## amorphous InGaZnO₄ quenched at 3 K/ps, O atom (bonded to 3 In and 1 Ga; 3.86 Å from the defect) at an O vacancy holding one H (charge +1; as H on metal; the missing O was bonded to 2 In and 1 Ga; nearest metals Ga at 1.8 Å, In at 2.0 Å, In at 2.4 Å, Zn at 3.2 Å and Zn at 3.3 Å)
DFT-r2SCAN results
remark: such values missed their lab check; a learned potential made the glass
C_Q(¹⁷O): -2.59 MHz
EFG asymmetry parameter η: 0.27